Calculated properties

hybrid DFT (HSE06) gives Na on the Y site in rhombohedral YOF (remark: this charge state isn't settled) a distance from the Na atom to its nearest neighbour, F (charge +2) of 2.14 Å, a displacement of the Na atom from the lattice site (charge +2) of 0.59 Å, a distance from the Na atom to its nearest neighbour, F (charge +1) of 2.18 Å, a displacement of the Na atom from the lattice site (charge +1) of 0.51 Å, a distance from the Na atom to its nearest neighbour, O (charge 0) of 2.13 Å and a displacement of the Na atom from the lattice site (charge 0) of 0.47 Å.
hybrid DFT (HSE06) gives Na on the Al site in rhombohedral AlF₃ (remark: this charge state isn't settled) a distance from the Na atom to its nearest neighbour, F (charge -1) of 1.99 Å, a displacement of the Na atom from the lattice site (charge -1) of 0.33 Å, a distance from the Na atom to its nearest neighbour, F (charge -2) of 2.07 Å and a displacement of the Na atom from the lattice site (charge -2) of 0.00 Å.
DD-RSH-CAM predicts that Na on the Ca site in α-CaF₂ has a distance from the Na atom to its nearest neighbour, F (charge +1) of 2.23 Å, a displacement of the Na atom from the lattice site (charge +1) of 0.21 Å, a distance from the Na atom to its nearest neighbour, F (charge 0) of 2.25 Å, a displacement of the Na atom from the lattice site (charge 0) of 0.27 Å, a distance from the Na atom to its nearest neighbour, F (charge -1) of 2.45 Å and a displacement of the Na atom from the lattice site (charge -1) of 0.01 Å.